Computed values

rutile GeO2 [P4_2/mnm], Fe atom occupying a Ge lattice site, charge +1, spin 3/2, about D2h symmetry, nucleus: Ge with 6 O at 1.86 to 1.90 Å, 2.89 Å from the atom with the most spin, mean of 2 alike
functional: PBEsol on HSE06 geometries
remark: not a gapped ground state in this method
⁷³Ge quadrupolar coupling constant: 15.0 MHz
∫(ρ↑ − ρ↓) dV over the atom's Voronoi cell: 0.004 electrons